First-principles data

* BaMg₄Au₄ (No. 137): r²SCAN mean net atomic charge of Ba from Bader analysis 1.35 e, mean net atomic charge of Mg from Bader analysis 1.52 e, mean net atomic charge of Au from Bader analysis -1.86 e
* Sn3BrF5 (P21/c): r²SCAN mean net atomic charge of Sn from Bader analysis 1.56 e, mean net atomic charge of Br from Bader analysis -0.71 e, mean net atomic charge of F from Bader analysis -0.80 e
* Cu(SO₄)₂ (No. 12): r2SCAN+rVV10 mean net atomic charge of Cu from Bader analysis 1.49 e, mean net atomic charge of S from Bader analysis 4.00 e, mean net atomic charge of O from Bader analysis -1.19 e
* Fr₃SiSe₃ (No. 12): r2SCAN+rVV10 mean net atomic charge of Fr from Bader analysis 0.78 e, mean net atomic charge of Si from Bader analysis 1.63 e, mean net atomic charge of Se from Bader analysis -1.32 e
* Sc₃MgO (No. 63): r²SCAN mean net atomic charge of Sc from Bader analysis 0.67 e, mean net atomic charge of Mg from Bader analysis -0.41 e, mean net atomic charge of O from Bader analysis -1.59 e
* dicobalt nitride (No. 162): r²SCAN mean net atomic charge of Co from Bader analysis 0.62 e, mean net atomic charge of N from Bader analysis -1.24 e
* La₂Co (No. 62): r²SCAN mean net atomic charge of La from Bader analysis 0.85 e, mean net atomic charge of Co from Bader analysis -1.69 e
* FePd₇Cu₄ (No. 164): r²SCAN mean net atomic charge of Fe from Bader analysis 0.84 e, mean net atomic charge of Pd from Bader analysis -0.25 e, mean net atomic charge of Cu from Bader analysis 0.23 e
* LaSc₂Ag₂ (No. 127): r²SCAN mean net atomic charge of La from Bader analysis 0.58 e, mean net atomic charge of Sc from Bader analysis 1.35 e, mean net atomic charge of Ag from Bader analysis -1.64 e
* FeNi9Sn2 (P4/mmm): r²SCAN mean net atomic charge of Fe from Bader analysis 0.53 e, mean net atomic charge of Ni from Bader analysis -0.18 e, mean net atomic charge of Sn from Bader analysis 0.56 e
* PdCu₄Au₅ (No. 123): r²SCAN mean net atomic charge of Pd from Bader analysis 0.05 e, mean net atomic charge of Cu from Bader analysis 0.38 e, mean net atomic charge of Au from Bader analysis -0.31 e
* K₇SrBi₂B₁₅O₃₀ (No. 155): r²SCAN mean net atomic charge of K from Bader analysis 0.89 e, mean net atomic charge of Sr from Bader analysis 1.69 e, mean net atomic charge of Bi from Bader analysis 2.08 e, mean net atomic charge of B from Bader analysis 2.41 e, mean net atomic charge of O from Bader analysis -1.61 e
* C₁₆H₂₄Br₂O₈ (No. 2): r2SCAN+rVV10 mean net atomic charge of C from Bader analysis 0.40 e, mean net atomic charge of H from Bader analysis 0.13 e, mean net atomic charge of O from Bader analysis -1.20 e, mean net atomic charge of Br from Bader analysis -0.03 e
* HfMnAu6 (C2/m): r²SCAN mean net atomic charge of Hf from Bader analysis 1.95 e, mean net atomic charge of Mn from Bader analysis 1.07 e, mean net atomic charge of Au from Bader analysis -0.50 e
* InGaHfF₆ (No. 5): r²SCAN mean net atomic charge of In from Bader analysis 0.97 e, mean net atomic charge of Ga from Bader analysis 0.90 e, mean net atomic charge of Hf from Bader analysis 2.89 e, mean net atomic charge of F from Bader analysis -0.79 e
* Tl₂SrMgF₆ (No. 12): r²SCAN mean net atomic charge of Tl from Bader analysis 0.86 e, mean net atomic charge of Sr from Bader analysis 1.70 e, mean net atomic charge of Mg from Bader analysis 1.79 e, mean net atomic charge of F from Bader analysis -0.87 e